[r²SCAN] Pt₅Au (space group P4/mmm, no. 123): DOS within ~0.2 eV of E_F = 1.366 states/eV per atom, direction-averaged Drude plasma frequency = 6.305 eV, ω_p (basal plane) = 6.694 eV, Drude plasma frequency for light polarized along c = 5.444 eV, ρ_0λ averaged over transport directions = 6.259 10⁻¹⁶ Ω m², ρλ figure of merit for basal-plane transport = 5.354 10⁻¹⁶ Ω m²
[TM] HfTa₂W₃ (space group Amm2, no. 38), using the TiTa₂W₃ cell parameters: DOS within ~0.2 eV of E_F = 0.848 states/eV per atom
[r2SCAN+SOC] Pt4Pd3Si (space group I4/mmm), +1.12% shear strain between [110] and [001]: DOS within ~0.2 eV of E_F = 0.903 states/eV per atom
[rMS-RPBEl] Pt₃CuAl₂ (space group P3m1, no. 156), ε_biax = +3.6% in the (0001) plane, all other strains zero: DOS within ~0.2 eV of E_F = 0.514 states/eV per atom, strain energy per atom = 37.90 meV/atom, average in-plane stress (tensile positive) = 10.78 GPa
[AM05] TiNb2Mn3 (space group P4/mmm), +1% uniaxial strain along [100], other dimensions held: DOS within ~0.2 eV of E_F = 0.692 states/eV per atom, DOS spin polarization near E_F = -21.00 %, maximum site-projected spin moment = 0.267 μB
[rVV10] Ti3S4Se2 (space group P3m1): DOS within ~0.2 eV of E_F = 0.249 states/eV per atom
[GGA-PBEsol] RhPtNiAl3 (space group P3m1), -3% biaxial strain in the (0001) plane: DOS within ~0.2 eV of E_F = 0.505 states/eV per atom, direction-averaged Drude plasma frequency = 6.165 eV, ω_p (basal plane) = 6.115 eV, Drude plasma frequency for light polarized along c = 6.263 eV, ρ_0λ averaged over transport directions = 8.904 10⁻¹⁶ Ω m², ρλ figure of merit for basal-plane transport = 9.217 10⁻¹⁶ Ω m²
[HSE] LaCoAl₆ (space group P4/mmm, no. 123): DOS within ~0.2 eV of E_F = 0.284 states/eV per atom
[HISS] ZrCuIn (space group P6₃/mmc, no. 194), using the ZrAuIn cell parameters: DOS within ~0.2 eV of E_F = 0.264 states/eV per atom
[r2SCAN+SOC] B11 TiAu (space group P4/nmm), +2.4% uniaxial strain along [001]: DOS within ~0.2 eV of E_F = 0.497 states/eV per atom, average band velocity magnitude at E_F = 4.443 10⁵ m/s, strain energy per atom = 3.448 meV/atom, uniaxial normal stress (compression negative) = 2.647 GPa
[HSE] ordered Sn₀.₈₇₅Si₀.₁₂₅ (space group P4̄3m, no. 215): DOS within ~0.2 eV of E_F = 0.013 states/eV per atom
[PBEsol+SOC] Fe₂Co₃Ge (space group P3̄m1, no. 164), -3% [0001] uniaxial strain: DOS within ~0.2 eV of E_F = 0.865 states/eV per atom, maximum site-projected spin moment = 2.773 μB, maximum magnitude of the site-projected orbital moment = 0.063 μB
[GGA-PBEsol] VAg₂ (space group P6/mmm, no. 191) (remark: not the ground state; doubtful): DOS within ~0.2 eV of E_F = 0.619 states/eV per atom, average band velocity magnitude at E_F = 2.822 10⁵ m/s, shear modulus (VRH average) = 52.49 GPa, isotropic Young's modulus in the Voigt–Reuss–Hill (VRH) scheme = 141.1 GPa, C11 = 250.2 GPa, C12 = 132.2 GPa
[r²SCAN] BaCrF₆ (space group R3̄m, no. 166) (remark: doubtful: the run may have ended in a false, metastable or unconverged electronic or spin state): DOS within ~0.2 eV of E_F = 0.635 states/eV per atom, DOS spin polarization near E_F = 100 %
[vdW-DF2] ordered PbGe₀.₇₅Sn₀.₂₅ (space group P3m1, no. 156): DOS within ~0.2 eV of E_F = 0.416 states/eV per atom
[HSE12s] copper dialuminide (space group Cmcm, no. 63): DOS within ~0.2 eV of E_F = 0.295 states/eV per atom
[HSE] Mg₆IrCu₂ (space group P3̄m1, no. 164): DOS within ~0.2 eV of E_F = 0.322 states/eV per atom
[MS-B86bl] VPbO₂ (space group R3̄m, no. 166), +3% uniaxial deformation along [11̄00], cell otherwise fixed: DOS within ~0.2 eV of E_F = 0.473 states/eV per atom, average band velocity magnitude at E_F = 3.348 10⁵ m/s, DOS spin polarization near E_F = 84.49 %, maximum site-projected spin moment = 1.772 μB
[r²SCAN] TaVAl2 (space group P4/mmm): DOS within ~0.2 eV of E_F = 0.542 states/eV per atom, average band velocity magnitude at E_F = 3.593 10⁵ m/s, direction-averaged Drude plasma frequency = 4.616 eV, ω_p (basal plane) = 3.964 eV, Drude plasma frequency for light polarized along c = 5.700 eV, ρ_0λ averaged over transport directions = 12.53 10⁻¹⁶ Ω m²
[HSE] Sc₂SbSe (space group P4/mmm, no. 123): DOS within ~0.2 eV of E_F = 0.353 states/eV per atom, average band velocity magnitude at E_F = 6.813 10⁵ m/s, shear modulus (VRH average) = 49.00 GPa, isotropic Young's modulus in the Voigt–Reuss–Hill (VRH) scheme = 121.9 GPa, C11 = 138.4 GPa, C12 = 71.56 GPa
[r²SCAN] V7Cr (space group I4/mmm), +3% biaxial strain in the (001) plane, other dimensions held: DOS within ~0.2 eV of E_F = 1.645 states/eV per atom, strain energy per atom = 30.83 meV/atom, average in-plane stress (tensile positive) = 11.81 GPa
[GGA-PBEsol] Y2TiNiCu2Al3 (space group Amm2): DOS within ~0.2 eV of E_F = 0.890 states/eV per atom, shear modulus (VRH average) = 29.73 GPa, isotropic Young's modulus in the Voigt–Reuss–Hill (VRH) scheme = 81.30 GPa, isotropic Poisson ratio (VRH) = 0.367, longitudinal acoustic velocity (polycrystalline average) = 5.145 km/s, shear sound speed (polycrystalline) = 2.356 km/s
[WC] KNa₂As (space group R3m, no. 160), using the KNa₂P cell parameters: DOS within ~0.2 eV of E_F = 0.147 states/eV per atom
[PBEsol+D3(BJ)] Ag2PbTe3 (space group Imm2): DOS within ~0.2 eV of E_F = 0.384 states/eV per atom